{"formula": "bixbyite diindium trioxide", "sg": "Ia-3", "case": "point defect Bi_{In}, most stable configuration of each charge state", "xc": "DD-r²SCAN", "remark": "not checked against measurements", "minimum eigenvalue of the elastic dipole tensor P(q = +2), electron chemical potential at the VBM (positive for a defect that expands the host) [eV]": 3.4, "second-largest principal value of the elastic dipole tensor Pij at q = +2 with the Fermi level at the valence band edge (positive sign for expansion) [eV]": 3.4, "largest eigenvalue of the defect force-dipole tensor at charge +2, with the Fermi level at the valence band edge (positive when the defect expands the lattice) [eV]": 6.7}
{"formula": "atomic F on the Ir(111) surface", "case": "1.7 F atoms/nm², most stable site", "xc": "rev-vdW-DF2", "lowest of three vibrational eigenfrequencies with only the F atom free to move [cm^-1]": 95, "wavenumber ν̃ of the second highest of three localised fluorine vibrations in a static lattice [cm^-1]": 98, "highest of three vibrational eigenfrequencies with only the F atom free to move [cm^-1]": 500}
{"formula": "L12 Al3Zr(111) with a flat, clean surface", "case": "1×1 surface unit cell", "xc": "r²SCAN + Boltzmann transport", "remark": "this method missed its lab check on pure metals", "diffuse scattering fraction 1 - p (0 for specular scattering)": 0.489, "(ρ − ρ_bulk)·d per surface of a thick film [μΩ cm nm]": 8.58, "unrelaxed 1 − p, with p the Fuchs specularity parameter (0 for specular reflection)": 0.507, "resistivity size-effect coefficient per surface, Δρ × t, thick-film limit, diffuse limit (p = 0) [μΩ cm nm]": 17.56}
{"formula": "aqueous conversion of [Fe(C6H4N3)(H2O)5]⁺ (octahedral, quintet, ligand bound by 1 ring N) to [Fe(C6H5N3)(OH)(H2O)4]⁺ (octahedral, quintet, ligand bound by 1 ring N, protonated at ring N)", "case": "balanced by liquid water; ligand, in any protonation state: benzotriazole", "xc": "PBE0-D3(BJ)/SMD//B3LYP-D4 with no outer waters", "remark": "not checked against measurements", "Gibbs energy change under standard-state conditions at 25 °C [kJ mol⁻¹]": 19.3}
{"formula": "gas-phase dissociative ionization e⁻ + InMe2(CF3) → InMe(CF3) + CH3⁺ + 2 e⁻", "xc": "PBE0-D3(BJ)//ωB97X-D3(BJ)", "remark": "not checked against measurements", "0 K thermochemical threshold energy [eV]": 12.60}
{"formula": "freestanding (001)-oriented HfO₂ thin film 6 cation layers thick, cut from the ferroelectric orthorhombic Pca2_1 phase", "case": "polar axis along c, N substituted for O on the positive face and F for O on the negative face, 1 of each per 26 Å² cell", "xc": "r²SCAN+rVV10", "remark": "not checked against measurements; the k-mesh can miss a band edge", "EA (bulk band edge, positive polar face) [eV]": 2.42, "electron affinity of the P− face measured from the bulk EC [eV]": 2.75}
{"formula": "amorphous In-Zn oxide (In:Zn = 1:2)", "case": "Zn atom (bonded to 4 O; 3.15 Å from the defect) at interstitial H (charge -1; as H on metal; nearest metals In at 1.9 Å, In at 1.9 Å, In at 3.1 Å, Zn at 3.1 Å and Zn at 3.2 Å)", "xc": "HSE06 on r²SCAN geometries", "remark": "such values missed their lab check; a learned potential made the glass; usually not the lowest form at this charge", "zinc-67 quadrupolar coupling C_Q [MHz]": 17.1}
{"formula": "the gas-phase dissociative ionization e⁻ + GaCl2Br → GaCl2⁺ + Br + 2 e⁻", "xc": "B2GP-PLYP-D3(BJ)//ωB97X-D3(BJ)", "remark": "not checked against measurements", "0 K thermochemical threshold energy [eV]": 11.66}
{"formula": "4H-carborundum", "sg": "P6₃mc", "case": "point defect Zr_{Si}, polytype 4H, defect charge 0, Si position with 4-fold C coordination at 1.88-1.89 Å", "xc": "r2SCAN", "remark": "such values missed their lab check; the frozen core may make Si's shifts 10 to 20% too large", "initial-state EB(defective) − EB(pristine) for Si 2p, averaged over 9 atoms 3.1 Å from the defect center [eV]": -0.01, "initial-state Si 2p core-level binding energy shift relative to the pristine crystal for an atom 3.2 Å from the defect center [eV]": 0.00, "initial-state Si 2p core-level binding energy shift relative to the pristine crystal for an atom 4.9 Å from the defect center [eV]": 0.18}
{"formula": "ring-opening step cyclo[C(C)CCHCHCH]* -> CCHCHCHCC* on the Ru(0001) surface", "xc": "harmonic transition-state theory on optB88-vdW//rev-vdW-DF2", "remark": "the same calculation in rev-vdW-DF2 missed its lab check on barriers", "log10 k_fwd (s⁻¹) at 200 °C": 6.8, "log10 k_fwd (s⁻¹) at 300 °C": 8.1, "log10 k_fwd (s⁻¹) at 400 °C": 9.0, "lg(k_rev/s⁻¹) at 300 °C": 4.0}
{"formula": "β-gallium sesquioxide", "sg": "C2/m", "case": "point defect Liᵢ, lowest-energy structure on the migration pathway", "xc": "PBEsol", "remark": "not checked against measurements", "relaxation volume ΔV_rel of the +1 charge state, Fermi energy at the valence band edge [Å3]": 6.1, "defect relaxation volume in charge state +1 at EF = E_CBM [Å3]": 13.4}
{"formula": "alpha-quartz silicon(IV) oxide", "sg": "P3₂21", "case": "C_{Si}-Naᵢ associate, charge +1, C1 symmetry, local vibrational mode: the 4th highest of 5, in a phonon gap", "xc": "r2SCAN", "squared amplitude of the normalised mass-weighted eigenvector on one O atom at a distance of 1.36 Å from the defect C": 0.03, "polar angle θ of the displacement relative to c (defect C) [deg]": 54}
{"formula": "wurtzite GaN with Lu on 8.33% of the cation sites", "case": "(0001) film at -2% biaxial strain, one quasi-random Ga44Lu4N48 cell, uniform polarization reversal through the layered hexagonal structure", "xc": "LDA", "remark": "not checked against measurements", "barrier height for polarization switching [meV per formula unit]": 614.5, "energy of the switched state referenced to the as-built state, dopants staying on the same sites [meV per formula unit]": 0.0, "Psp (half the switching charge along c) [μC/cm²]": 140.1}
{"formula": "Y,Ta-codoped polar orthorhombic HfO₂ (Pca2₁) with 6.25% Y and 6.25% Ta on the cation sites", "case": "(001) film, 0% biaxial strain, Hf₂₈Y₂Ta₂O₆₄ SQS cell, single domain, axis 1 = long axis, axis 3 ∥ P (fluorite reference)", "xc": "PBEsol", "remark": "not checked against measurements", "C44 [GPa]": 89, "C55 [GPa]": 89, "C66 [GPa]": 129}
{"formula": "tetragonal (P42/nmc) Hf₀.₅Zr₀.₅O₂ doped with La on 6.25% of the cation sites, with compensating vacancies on 1.56% and uncompensated vacancies on 1.56% of the O sites", "case": "relaxed lattice parameters and positions (zero stress), one Hf₁₅Zr₁₅La₂O₆₂ SQS, no configurational averaging", "xc": "r²SCAN+rVV10", "remark": "the tetragonal cell is distorted, and is tetragonal only on average", "effective number of nearest neighbors of La": 7.2, "average length of bonds to La [Å]": 2.425, "effective number of nearest neighbors of Hf": 6.3, "average length of bonds to Hf [Å]": 2.121, "effective number of nearest neighbors of Zr": 6.7, "average length of bonds to Zr [Å]": 2.164}
{"formula": "antipolar Pbca-Hf₀.₅Zr₀.₅O₂ with 6.25% of the host cations replaced by calcium and 3.12% of the oxygen sites left vacant to compensate", "case": "relaxed lattice parameters and positions (zero stress), one Hf₁₅Zr₁₅Ca₂O₆₂ SQS, no configurational averaging", "xc": "LDA", "remark": "not checked against measurements", "shortest pseudocubic lattice parameter [Å]": 4.967, "bpc (apc ≤ bpc ≤ cpc) [Å]": 5.054, "pseudocubic long-axis length [Å]": 5.209}
{"formula": "hydroxylated α-Al2O3(0001), with 15.3 bridging OH per nm²", "case": "band of the O-C stretch of CH3 bonded to O (mixed with the bend of OH bonded to two Al and Hf; one mode per cell) at the reacting site after the step O-H* + Hf(MeCp)2Me(OMe) → O-Hf(MeCp)2(OMe)* + CH4, 1.4 nm² cell", "xc": "PBEsol", "remark": "not checked against measurements; the product may have lower forms; rough, from few k-points", "IR band intensity per simulation cell (sum over both field directions parallel to the surface) [km/mol]": 56}
{"formula": "inward migration of oxygen at the Al/Ni-terminated (110) surface of NiAl", "case": "weakest-bound O_ads of 7 per cell (10.0 atoms nm⁻²), starting in the first 2.15 Å below the surface and ending 2.15–4.3 Å below it, both at minimum-energy sites, coadsorbates staying on the surface", "xc": "r²SCAN+rVV10 on rescaled rev-vdW-DF2 geometries", "remark": "not checked against measurements", "ZPE-uncorrected overall barrier [eV]": 1.60}
{"formula": "a-In-Ga-O (cation ratio In:Ga = 1:1)", "case": "O atom (bonded to 2 In and 1 Ga at 1.83 to 2.12 Å), no defects, quench #1", "xc": "LAK on r²SCAN geometries", "remark": "such values missed their lab check; a learned potential made the glass", "oxygen-17 quadrupolar coupling C_Q [MHz]": 5.75}
{"formula": "amorphous Ga-Zn oxide (Ga:Zn = 1:2)", "case": "O atom (neighbours Zn at 1.89 Å (which has 3 O), Ga at 1.93 Å (4 O), Zn at 2.02 Å (4 O), Zn at 2.31 Å (5 O); 2.36 Å from the defect) at an O vacancy (charge +1; the missing O was bonded to 1 Ga and 2 Zn; nearest metals Ga at 1.8 Å, Zn at 2.1 Å, Zn at 2.3 Å, Zn at 3.2 Å and Ga at 3.4 Å)", "xc": "LAK on r²SCAN geometries", "remark": "a learned potential made the glass; it may ionize in a larger cell; this form is never the stable one in HSE06", "s contribution to the local spin moment in the PAW sphere [electrons]": 0.012, "p-electron spin moment of the atom within its PAW sphere [electrons]": 0.058}
{"formula": "the gas-phase dissociative ionization e⁻ + AlMe2(NEt2) → AlMe2⁺ + NEt2 + 2 e⁻", "xc": "B2GP-PLYP-D3(BJ)//ωB97X-D3(BJ)", "remark": "not checked against measurements", "0 K thermochemical threshold energy [eV]": 10.15}
{"formula": "clean W(110) surface", "case": "reaction Hf(NMe2)4 → C8H23HfN4* + H* (by C-H scission; Hf(NMe2)4 = tetrakis(dimethylamido)hafnium) at a full inhibitor layer of aniline (bound by aniline → C6H6N* + ½ H2; 2.0 per nm²), less one molecule per cell,, supercell area 1.48 nm², p_gas = 10 Pa", "xc": "transition-state theory on r²SCAN+rVV10", "remark": "not checked against measurements; an unconfirmed saddle; with estimated vibrations", "log10 of the net rate per site in s⁻¹ at 150 °C, for this reaction in the absence of competing ones": 4.1, "log10 of the net rate per site in s⁻¹ at 250 °C, for this reaction in the absence of competing ones": 4.1, "log10 of the net rate per site in s⁻¹ at 350 °C, for this reaction in the absence of competing ones": 4.0}
{"formula": "Si(100)(2×1) with 0.5 ML OH and 0.5 ML H paired on each dimer, with OH confined to one side of the row", "case": "C atom (in C2H6N; bonded to 3 H and N; one of 2 alike) of reacted Sn(NMe2)4 (split into C6H19N3Sn (with H from the slab, on Si) and C2H6N (on Si)), adsorbed at an areal density of 0.85/nm²", "xc": "r²SCAN+rVV10", "remark": "other products may be lower", "shortest C–H bond length [Å]": 1.09, "longest C–H bond [Å]": 1.10, "length of the C–N bond [Å]": 1.46, "vertical offset Δz from the highest non-H atom of the pre-adsorption surface [Å]": 0.7}
{"formula": "Hf₀.₅Zr₀.₅O₂:Al (Pca2₁, 18.8% cation-site substitution, 4.69% of O sites vacant for charge balance)", "case": "relaxed lattice parameters and positions (zero stress), one Hf₁₃Zr₁₃Al₆O₆₁ SQS, no configurational averaging", "xc": "LDA", "one third of the trace of the static dielectric tensor at fixed strain": 21.3, "clamped static relative permittivity along a (long axis)": 20.1, "static relative permittivity εr along the b axis at constant strain": 21.9, "ε33^S (static, polar axis c)": 21.9}
{"formula": "gaseous (N,N'-diisopropylacetamidinato)copper dimer ([Cu(iPr-amd)]2)", "case": "C atom (bonded to 3 H and C; C-C 1.51 Å; one of 2 alike), gas phase, single molecule", "xc": "HSE06 ΔSCF on r²SCAN+rVV10 geometries", "remark": "its lab check passed, but lacked some of these elements", "C 1s ionization potential (IP, relative to vacuum, aligned to one experimental line) [eV]": 290.40, "ΔBE(C 1s) vs. gas-phase CH₄ (reference C bonded to 4 H) [eV]": -0.44}
{"formula": "a-Si₃N₄ with 4.3 NH₂/nm² and 4.3 NH/nm²", "case": "(cyclopentadienyl)tris(dimethylamido)hafnium adsorbed on a full inhibitor layer of 1,2,4-triazole (bound by triazole + NH2* → C2H2N3* + NH3; 3.4 per nm²), less one molecule per cell,, cell footprint 1.16 nm²", "xc": "HSE06-D3(BJ)//r²SCAN+rVV10", "remark": "not checked against measurements; one patch of a glass that a learned potential made; the slab has a lower form", "non-dissociative adsorption energy (negative if bound) [eV]": -1.24}
{"formula": "neutral Ba atom interacting with a neutral Pb atom in vacuum", "case": "lowest electronic state found, relative to the separated-atom limit", "xc": "scalar-relativistic ωB97M-V", "remark": "not checked against measurements; lacks spin-orbit coupling, which matters here", "energy relative to the separated atoms at R = 2 Å [eV]": 8.975, "energy relative to the separated atoms at R = 2.2 Å [eV]": 3.830, "energy relative to the separated atoms at R = 2.4 Å [eV]": 1.363, "energy relative to the separated atoms at R = 2.6 Å [eV]": 0.316, "energy relative to the separated atoms at R = 2.8 Å [eV]": -0.459}
{"formula": "gaseous Co(MeCp)(CO)⁻", "case": "anion of: carbonyl(methylcyclopentadienyl)cobalt", "xc": "ωB97M-V//ωB97X-D3(BJ)", "remark": "spin-contaminated", "ground state multiplicity M": 2}
{"formula": "amorphous phase of In-Ga-Zn-O with 2:1:2 cation stoichiometry", "case": "In atom (bonded to 6 O at 2.09 to 2.32 Å), no defects, quench #2", "xc": "r²SCAN with semicore states", "remark": "such values missed their lab check, which had only other elements; a learned potential made the glass", "nuclear quadrupole interaction constant C_Q(¹¹⁵In) [MHz]": 188}
{"formula": "V_O containing one H in amorphous In_1Ga_4Zn_1O_x", "case": "mean of the values at the individual sites", "xc": "DD-PBE0", "remark": "a learned potential made the glass; not checked against measurements", "lowest saddle-point energy relative to the metal-bound H state for a single hop to a hydroxyl, q = +1 [eV]": 1.38, "lowest barrier for a single H hop between metal atoms, charge state +1 [eV]": 2.02}
{"formula": "CH₂/Pt(111)", "xc": "RPBE//rev-vdW-DF2", "remark": "the same calculation in rev-vdW-DF2 missed its lab check", "formation energy with CH₄(g) and H₂(g) as reference states [eV]": 1.20}
{"formula": "NiO bulk", "sg": "Fm-3m", "case": "etch reaction NiO(s) + 2 Hacac(g) → Ni(acac)2(g) + H2O(g)", "xc": "rev-vdW-DF2//r²SCAN+rVV10", "remark": "only r2SCAN+rVV10 has a lab check's verdict; another spin state is close in energy", "ΔE_rxn per atom removed (overall reaction) [eV]": -0.37}